Within hybrid DFT (HSE06), an O monovacancy ($\mathrm{V_{O}}$) in hafnon (HfSiO$_{4}$) (most favourable atomic arrangement for each defect charge) (remark: not checked against measurements) is found to have a transition level above the valence band top at a hydrostatic volume change of -1.5% (+2/0) of 3.301 eV, a transition level above the valence band top at a hydrostatic volume change of +1.5% (+2/0) of 3.422 eV, a transition level above the valence band top at -2% biaxial strain in the (001) plane (+2/0) of 3.263 eV, a transition level above the valence band top at +2% biaxial strain in the (001) plane (+2/0) of 3.439 eV, a transition level above the valence band top at -1% strain under uniaxial stress along [100] in the most favourable orientation (+2/0) of 3.379 eV and a transition level above the valence band top at +1% strain under uniaxial stress along [100] in the most favourable orientation (+2/0) of 3.429 eV.